Simulation summary

formula & symmetry & system & theory & remark & result \\
\hline
Au1 Na1 S3 & C2/c, monoclinic & - & LDA & doubtful: it includes the strain energy of another functional's geometry & formation enthalpy -0.36 eV/atom \\
Ga1 O8 V3 & Cm, monoclinic & -1.2% uniaxial strain along [010] & PBEsol & - & average volume per atom 11.1 Å3/atom \\